According to r²SCAN+rVV10, a single V adatom on Au(111) has a nearest Au neighbor distance at the minimum-energy binding site of 2.61 angstrom, a zad − z_top(clean) at the lowest-energy site of 1.96 angstrom, a net atomic charge from Bader analysis at the most stable site of 0.98 e, a magnitude of the adatom's Hirshfeld magnetic moment (spin only) at the lowest-energy site of 3.22 μB and an energy cost of moving from the fcc to the hcp hollow of 0.011 eV.